Calculated properties

With LDA, we obtain for polar orthorhombic (Pca21) Hf0.75Zr0.25O2 with Y on 12.5% of the cation sites and compensating vacancies on 3.12% of the O sites (stress-free, one quasi-random Hf21Zr7Y4O62 cell, uniform polarization reversal with the polar and spacer layers swapping roles) (remark: not checked against measurements) a switching barrier of 45.4 meV per formula unit, an energy of the reversed state relative to the start, with the dopants left in place of 45.0 meV per formula unit and a spontaneous polarization (half the charge switched along c) of 42.0 μC/cm².
Calculations on the reactant complex of the gas-phase oxidative addition RhCp(CO) + H2S → RhHCp(SH)(CO) (singlet) with ωB97X-D3(BJ) yield a S-H distance (bond that the reaction breaks) of 1.35 Å, a S-H Mayer bond order (bond that the reaction breaks) of 0.94, a Rh-S distance (bond that the reaction forms) of 2.28 Å, a Rh-S Mayer bond order (bond that the reaction forms) of 0.70, a Rh-H distance (bond that the reaction forms) of 3.01 Å and a Rh-H Mayer bond order (bond that the reaction forms) of 0.00.
With r2SCAN+rVV10 on rescaled rev-vdW-DF2 geometries, we obtain for a subsurface P interstitial in TiSi(210) (Si/Ti termination) (axes b < c < a, 1.0 P atoms/nm², most stable site 2.15 to 4.3 Å deep) (remark: the same calculation in rev-vdW-DF2 missed its lab check on pure metals; metastable, as a structure with a displaced host atom lies over 1 eV lower) an absorption energy (P taken from gaseous PH3 minus 3/2 H2, negative if exothermic) of 2.34 eV and an energy relative to P on the surface of 3.33 eV.
Calculations on an Ag_i center in beta-silicon nitride (P63/m) (charge 0, spin 1/2, about C3h symmetry, nucleus: N with 3 Si at 1.73 to 1.74 Å, 5.42 Å from the atom with the most spin, mean of 6 alike) with HSE06 yield a principal ¹⁴N hyperfine value (smallest in size) of 1.53 MHz, a principal ¹⁴N hyperfine value (middle in size) of 1.55 MHz, a principal ¹⁴N hyperfine value (largest in size) of 1.83 MHz and a core-polarization part of the isotropic ¹⁴N hyperfine coupling of -0.03 MHz.
Calculations on an O atom (bonded to 3 Ga; 2.90 Å from the defect) at an O vacancy with one H 2.9 Å away (charge -1; as H on metal; the missing O was bonded to 3 Ga; the metals nearest to the vacant site are Ga at 1.3 Å, Ga at 1.6 Å, Ga at 2.6 Å, Ga at 3.5 Å and Ga at 3.5 Å) in amorphous Ga2O3 with HSE06 on r2SCAN geometries (remark: such values missed their lab check; a learned potential made the glass; metals trap two of the electrons) yield a quadrupole coupling C_Q of ¹⁷O of 5.37 MHz.
Calculations on one impact of a neutral 25 eV Ar atom on bare Si(111), with adatoms and rest atoms (2×2) (incident along the normal, on a line that passes 1.28 Å from Si 1.3 Å below the top and 1.35 Å from Si 1.8 Å below the top, slab at 0 K, at the moment of the greatest force on the projectile) with r²SCAN (remark: not checked against measurements; one trajectory, not a mean) yield a potential energy (relative to the slab at rest and the projectile far away) of 9.81 eV.
Calculations on a Co_i center in hafnium oxide (P42/nmc) (in the growth that favours it most, with chemical potentials relative to the elements of 0 eV for Co) with r2SCAN with HSE06 band edges (remark: a lower state may be missing; an unsure finite-size correction; not checked against measurements) yield a formation energy with Fermi level at valence band top (charge +7) of -12.07 eV.
Calculations on the etch step (*O)3SiF + CF4(g) → (*O)2SiF2 + *OCF3 (CF4 breaking the Si-O back bond) on amorphous SiO2 with 4.1 OH per nm² (at the Si that starts bonded to F at 1.58, O at 1.60, O at 1.61 and O at 1.63 Å, whose 1.63 Å bond breaks, 1.45 nm² cell) with transition-state theory on r2SCAN+rVV10 (remark: this method missed its lab check on barriers; one patch of a glass that a learned potential made; one site of one small amorphous model; the reference surface relaxed to a lower form; the surface is metastable, as it has a lower form) yield a log10 of the rate of crossing the barrier in s⁻¹ (from the gas at 1 Torr, per free site, 25 °C) of -43.3, a log10 of the rate of crossing the barrier in s⁻¹ (from the gas at 1 Torr, per free site, 250 °C) of -23.7, a log10 of the rate of crossing the barrier in s⁻¹ (from the gas at 1 Torr, per free site, 600 °C) of -13.1, a log10 of the rate constant of crossing the barrier in s⁻¹ (from the adsorbed state, 25 °C) of -38.8, a log10 of the rate constant of crossing the barrier in s⁻¹ (from the adsorbed state, 250 °C) of -17.0 and a log10 of the rate constant of crossing the barrier in s⁻¹ (from the adsorbed state, 600 °C) of -5.4.
Calculations on Al on Si's site next to Cl on C's site in 4H-SiC (P63mc) (4H polytype, charge +1, spin 1/2, on the hexagonal site of C and the hexagonal site of Si, about Cs symmetry, nucleus: Al with 3 C at 1.91 Å and 1 Cl at 2.30 Å, part of the defect, 3.88 Å from the atom with the most spin) with r2SCAN on HSE06 geometries (remark: the isotropic part lacks core polarization) yield an isotropic ²⁷Al hyperfine coupling a of 0.80 MHz and an axial ²⁷Al hyperfine coupling b (A∥ = a + 2b) of 0.11 MHz.
With r2SCAN + Landauer transport, we obtain for a CsCl-type NiAl bicrystal with P-for-Al substitution at its Σ5 (210)[001] symmetric tilt boundary (1.36 solute atoms per nm²) (remark: this method missed its lab check on pure metals' clean boundaries; may not be converged) a specific resistance added to the clean boundary's of 0.019 fΩ m², a specific resistance of 0.836 fΩ m², a mean electron reflection probability of 45.9 % and a Landauer conductance per area of 0.5497 ×10¹⁵ S/m².
With HSE06 on r2SCAN+rVV10 geometries, we obtain for Y-W co-doped m-ZrO2 (P21/c), 6.25 cat% Y and 3.12 cat% W (stress-free, one quasi-random Zr29Y2WO64 cell) (remark: not checked against measurements) an energy relative to the polar Pca21 phase of -53.1 meV per formula unit.
With rev-vdW-DF2, we obtain for the reaction CH4* → CH3* + H* on Si-terminated tetragonal MoSi2(112) precovered with 6.5 CH3 per nm² (1.24 nm² cell) (remark: this method missed its lab check on clean surfaces' barriers; the surface itself rearranges; the layer rearranges into a higher form than its reference, and a lower one may exist; an adsorbed state may be short-lived; the layer has a lower arrangement that the search missed; may include a further rebuilding of the surface) a reverse activation barrier from the separately adsorbed products of 1.27 eV.
Calculations on a Sb_Ga center in zinc-blende gallium arsenide (F-43m) (net spin 1 μB at charge +1 and 0 μB at charge 0) with HSE06 yield a mass-weighted displacement ΔQ between the charge states (+1/0) of 4.23 amu^½ Å and a largest displacement of an atom between the charge states (+1/0) of 0.21 Å.
Calculations on a Rh_Al center in In3AlAs4 (indium aluminum arsenide) (P-43m) (an ordered alloy) with HSE06 yield a distance from the Rh atom to its nearest neighbour, As (charge 0) of 2.41 Å, a displacement of the Rh atom from the lattice site (charge 0) of 0.01 Å, a distance from the Rh atom to its nearest neighbour, As (charge -1) of 2.45 Å and a displacement of the Rh atom from the lattice site (charge -1) of 0.01 Å.
Calculations on the 18 Ga atoms in a-In–Ga–Zn–O with cation ratio In:Ga:Zn = 1:1:2 (defect-free, quenched sample 8) with r2SCAN with semicore states (remark: such values missed their lab check; a learned potential made the glass) yield a mean size of the quadrupole coupling C_Q of ⁷¹Ga (over all) of 14.9 MHz and a mean size of the quadrupole coupling C_Q of ⁷¹Ga (over the 16 bonded to 4 O) of 15.4 MHz.
With HSE06, we obtain for La on Zr's site next to Sc on Hf's site in HfZrO4 (Pc) (polar orthorhombic phase, Hf and Zr in alternate (001) planes, charge -1, spin 1/2, about C1 symmetry, nucleus: Sc with 7 O at 2.03 to 2.40 Å, part of the defect, 2.09 Å from the atom with the most spin) (remark: this charge is never the stable one) a net spin on the atom (in its Voronoi cell) of -0.011 electrons, a net s spin on the atom (in its PAW sphere) of -0.002 electrons, a net p spin on the atom (in its PAW sphere) of -0.002 electrons and a net d spin on the atom (in its PAW sphere) of -0.010 electrons.
With RPBE, we obtain for the C_B–Mg_B pair in hexagonal boron nitride (at the measured lattice, charge +1, C1 symmetry, local vibrational mode: the only one, mainly a stretch of N-C) (remark: may lie within the host's longitudinal optical band) a harmonic wavenumber of 1569 cm-1.
Calculations on an O atom (neighbours Zn at 1.97 Å (which has 4 O), Zn at 2.00 Å (4 O), Zn at 2.03 Å (4 O), Zn at 2.15 Å (4 O); 2.53 Å from the defect) at an O vacancy (charge +2; the missing O was bonded to 4 Zn; nearest metals Zn at 2.2 Å, Zn at 2.4 Å, Zn at 2.5 Å, Zn at 2.8 Å and Zn at 3.5 Å) in amorphous InZnO_x (In/Zn = 1/3) (1 eV broadening, energy scale calibrated to ZnO's measured peak) with LAK with a full core hole on r2SCAN geometries (remark: such values missed their lab check; a learned potential made the glass) yield an onset of the O K-edge absorption (where the cross-section reaches 0.25 Mb) of 531.39 eV, a centroid of the O K-edge absorption (over 528 to 548 eV) of 538.29 eV, a peak energy of the O K-edge absorption (1st of 4 peaks) of 532.4 eV, a peak energy of the O K-edge absorption (2nd of 4 peaks) of 534.8 eV, a peak energy of the O K-edge absorption (3rd of 4 peaks) of 538.5 eV and a peak energy of the O K-edge absorption (4th of 4 peaks) of 543.2 eV.
Calculations on a MoSe2 5-layer with stacking sequence AbA/BcB/CaC/BcB/CaC (sites lettered from the bottom, anions in capitals) with HSE06 on r2SCAN+rVV10 geometries (remark: not checked against measurements) yield a valence band maximum relative to the vacuum above (at Γ) of -5.450 eV, a share of the valence band maximum on layer 1 from the bottom of 3 %, a share of the valence band maximum on layer 2 from the bottom of 22 %, a share of the valence band maximum on layer 3 from the bottom of 42 %, a share of the valence band maximum on layer 4 from the bottom of 27 % and a share of the valence band maximum on layer 5 from the bottom of 6 %.
Calculations on tetragonal P42/nmc Hf0.5Zr0.5O2 co-doped with Y on 6.25% of cation sites and Cl on 3.12% of anion sites (stress-free, one quasi-random Hf15Zr15Y2O62Cl2 cell) with HSE06 (remark: the same calculation in r2SCAN+rVV10 missed its lab check; the tetragonal cell is distorted, and is tetragonal only on average) yield a mean static permittivity (at fixed strain) of 47.0, a lowest principal static permittivity (at fixed strain) of 19.8, a middle principal static permittivity (at fixed strain) of 51.9 and a highest principal static permittivity (at fixed strain) of 69.2.
With LAK on r2SCAN geometries, we obtain for a Zn atom (bonded to 4 O; 3.60 Å from the defect) at an O vacancy (charge +2; the missing O was bonded to 4 Zn; nearest metals Zn at 2.1 Å, Zn at 2.6 Å, Zn at 2.7 Å, Zn at 2.8 Å and Zn at 3.4 Å) in amorphous GaZnO_x (Ga/Zn = 1/5) (remark: such values missed their lab check; a learned potential made the glass) a quadrupole coupling C_Q of ⁶⁷Zn of 8.6 MHz.
Calculations on the protonolysis reaction MoBr4 + HN(CH3)2 → Mo(N(CH3)2)Br3 + HBr in the gas phase with ωB97M-V//ωB97X-D3(BJ) (remark: this method missed its lab check on activation energies) yield an activation enthalpy at 298 K (from separated reactants, triplet path) of 29.4 kJ/mol.
Calculations on Si2H6 adsorbed on Ru/Si-terminated CsCl-type RuSi(110) precovered with 12.3 F per nm² (0.97 nm² cell) with rev-vdW-DF2 (remark: the surface itself rearranges; the layer rearranges into a lower form than its reference; an adsorbed state may be short-lived; it may split as it lands; the layer has a lower arrangement that the search missed; may include a further rebuilding of the surface) yield a longest Si-H bond length within the adsorbate of 1.52 Å and a Si-Si bond length within the adsorbate of 2.35 Å.
Calculations on a shorted capacitor of tetragonal (P4mm) PbZr0.5Ti0.5O3 (001) between Co-ended CoAl(001) electrodes (17 cation planes thick, ending in (Zr,Ti)O2, ordered alloy, CsCl-type CoAl strained to fit the film, abrupt single-domain model, planes counted from the interface that the polarization points away from) with r2SCAN+rVV10 (remark: not checked against measurements) yield an out-of-plane polar cation-anion offset in cation plane 13 of 0.32 Å, an out-of-plane polar cation-anion offset in cation plane 14 of 0.42 Å, an out-of-plane polar cation-anion offset in cation plane 15 of 0.32 Å, an out-of-plane polar cation-anion offset in cation plane 16 of 0.41 Å and an out-of-plane polar cation-anion offset in cation plane 17 of 0.28 Å.